Mo2TaW5 in Pm, monoclinic, +2% isotropic strain within the (010) plane / GGA-PBEsol / volume per atom: 16.2 Å³ per atom
As5Ga8In2Sb5 in Cm, monoclinic, (001)-plane biaxial strain: +2%, cell clamped out of plane / GGA-PBEsol / direction-averaged in-plane stress σip (positive for tension): 2.356 GPa